Computed values

compound	symmetry	system	expt.	functional	remark	result
monoclinic CdSbO<sub>2</sub>Cl	No. 11	(010) surface plane, 10.0 Å thick layer	-	r2SCAN	-	average distance from each atom to its closest neighbor 2.146 Å; extent of the slab's atomic coordinates along the surface normal 8.383 Å; minimum interatomic distance 1.971 Å
orthorhombic Pt<sub>2</sub>PuSi<sub>2</sub>	No. 67	substitutional Ga on the Si site (4-fold site), 1-in-12 replacement	-	PBEsol	not the ground state	DOS within ~0.4 eV of E<sub>F</sub> 1.768 states/eV per atom; spin polarisation near the Fermi level 70.75 %; total spin moment per cell 31.98 μ_B
Sc2Nb3C4	C2/m	-	-	r2SCAN	-	formation enthalpy -0.81 eV/atom
monoclinic Hg<sub>3</sub>Cd<sub>2</sub>Se<sub>2</sub>TeS<sub>2</sub>	No. 6	-	-	HSE06	doubtful: it includes the strain energy of another functional's geometry	ΔH<sub>mix</sub> relative to Cd<sub>2</sub>Hg<sub>3</sub>Se<sub>2</sub>Te<sub>3</sub> (R3m) and Cd<sub>2</sub>Hg<sub>3</sub>Se<sub>2</sub>S<sub>3</sub> (R3m) 18.12 meV/atom
BaAuAgGe2	I-4m2	-	-	PBEsol	-	cell volume per atom 22.1 Å³/atom
KBiTe2	R-3m	(10-10) surface, 7.8 Å film	-	mTASK	-	ionization energy 3.81 eV
Ni3Fe5	Cmmm	-	-	r2SCAN	doubtful: it relaxed to a cell whose proportions differ from the given one's by over 8%	calculated band gap 0.00 eV
trigonal Ga<sub>6</sub>Ni<sub>2</sub>Co	No. 164	-	-	PBEsol	-	DOS within ~0.4 eV of E<sub>F</sub> 0.510 states/eV per atom
tetragonal GaNi<sub>2</sub>La<sub>2</sub>	No. 127	-	-	HSE06	-	calculated band gap 0.00 eV
Fe5Ir7	Cmmm	-	-	v2-sregTM	not the ground state	magnetic moment per atom 1.12 Bohr magnetons per atom
YCuS2	Pnma	(100) surface, 19.9 Å film	-	SOGGA	-	electron affinity χ 3.71 eV
Rh15Ir2Pt19	P-1	far pair	-	HISS	-	DOS within ~0.4 eV of E<sub>F</sub> 0.987 states/eV per atom
orthorhombic Ni<sub>3</sub>PdPtFe<sub>5</sub>	No. 38	-	-	PBEsol	-	formation enthalpy -0.07 eV/atom
orthorhombic In<sub>2</sub>ScN<sub>3</sub>	No. 71	neutral Sc monovacancy, supercell of 30 atoms	-	r2SCAN	-	mean outward relaxation of the nearest neighbours around the defect 0.192 Å; displacement d<sub>max</sub> of the most displaced host atom 0.214 Å
monoclinic silicon monotelluride (SiTe)	No. 5	two-dimensional crystal, layer count 2	bulk SiTe (amorphous): optical gap = 1.24 eV (mobility edge to mobility edge transition, pump-probe reflectivity)	HSE06+D3	-	calculated band gap 1.00 eV
cubic AlCoMn<sub>2</sub>	No. 216	substitutional Pd on the Al site, 1-in-8 replacement	-	PBEsol+DMFT	-	largest long-lived d-shell local moment in the paramagnetic state 3.247 μ_B; largest equal-time local magnetic moment of any d shell 3.477 μ_B
tetragonal AuRb<sub>2</sub>Br<sub>4</sub>	No. 123	-	-	r2SCAN	-	DOS within ~0.4 eV of E<sub>F</sub> 0.327 states/eV per atom; Hill-averaged shear modulus G<sub>H</sub> 6.53 GPa; Young's modulus (Voigt–Reuss–Hill average) 16.46 GPa; second-order elastic constant C<sub>11</sub> 20.13 GPa; second-order elastic constant C<sub>12</sub> 7.01 GPa; second-order elastic constant C<sub>13</sub> 7.27 GPa
Co6PdPtNi	Cm	-	-	PBEsol	-	DOS within ~0.4 eV of E<sub>F</sub> 1.104 states/eV per atom; spin polarisation near the Fermi level -59.66 %; highest spin moment of any atom 1.726 μ_B; ΔH<sub>mix</sub> relative to Co<sub>6</sub>Pt<sub>2</sub>Ni (C2/m) and Co<sub>6</sub>Pd<sub>2</sub>Ni (C2/m) -1.079 meV/atom
monoclinic AlCoLa	No. 12	(010) surface plane, 6.6 Å thick layer	-	r2SCAN	-	surface formation energy 1.33 J m-2
orthorhombic Ga<sub>6</sub>PdRu<sub>5</sub>	No. 71	(001) surface plane, 6.4 Å thick layer	-	PBEsol	-	workfunction 4.84 eV
tetragonal CrWTa<sub>4</sub>	No. 123	neutral Ta monovacancy (next to 1 Cr, 9 Ta and 4 W), supercell of 24 atoms	-	PBEsol	-	DOS within ~0.4 eV of E<sub>F</sub> 1.088 states/eV per atom; spin polarisation near the Fermi level -2.13 %; total spin moment per cell 0.616 μ_B; highest spin moment of any atom 0.290 μ_B
monoclinic NiPt<sub>2</sub>Y<sub>3</sub>	No. 11	-	-	r2SCAN	-	DOS within ~0.4 eV of E<sub>F</sub> 0.616 states/eV per atom
monoclinic W<sub>2</sub>Ca<sub>2</sub>N<sub>5</sub>	No. 12	(001) surface plane, 22.8 Å thick layer	-	vdW-DF3-opt2	-	workfunction 3.19 eV
tetragonal Sn<sub>4</sub>AuNi	No. 123	(101) surface plane, 7.4 Å thick layer	-	r2SCAN	-	average distance from each atom to its closest neighbor 2.714 Å; extent of the slab's atomic coordinates along the surface normal 5.679 Å; minimum interatomic distance 2.607 Å
orthorhombic Zn<sub>2</sub>Hg<sub>3</sub>Cd<sub>3</sub>Se<sub>8</sub>	No. 35	substitutional Sb on the Se site (next to 2 Cd, 1 Hg and 1 Zn), 1-in-16 replacement	-	MACE-MPA-0 (machine-learned potential)	-	ΔE<sub>sub</sub> 1.52 eV
RuAl6Si2	P31m	neutral Al-on-Si antisite, 27-atom cell, from the pure elements	-	HSE06	doubtful: it includes the strain energy of another functional's geometry	defect formation enthalpy ΔH<sub>f</sub> 0.48 eV
trigonal Ti<sub>4</sub>Mg<sub>2</sub>CN	No. 164	(11-20) surface plane, 7.6 Å thick layer	-	HSE06	-	workfunction 3.36 eV
monoclinic Zn<sub>8</sub>PdCa<sub>3</sub>	No. 12	substitutional Na on the Ca site (16-fold site), 1-in-9 replacement	-	optPBE-vdW	-	DOS within ~0.4 eV of E<sub>F</sub> 0.435 states/eV per atom
trigonal V<sub>2</sub>WNbS<sub>8</sub>	No. 156	-	-	rVV10	-	DOS within ~0.4 eV of E<sub>F</sub> 0.413 states/eV per atom; spin polarisation near the Fermi level -22.04 %; highest spin moment of any atom 0.837 μ_B
Hf4Cu4Sn2Si2AsP3	Fmm2	-	-	HSE06	doubtful: it includes the strain energy of another functional's geometry	formation enthalpy -0.56 eV/atom
rhombohedral Al<sub>3</sub>In<sub>2</sub>P<sub>3</sub>Sb<sub>2</sub>	No. 160	(11-20) surface plane, 4.2 Å thick layer	-	r2SCAN	-	calculated band gap 1.98 eV
Cd4Hg2S3Te3	Cm	-	-	PBEsol	-	formation enthalpy -0.34 eV/atom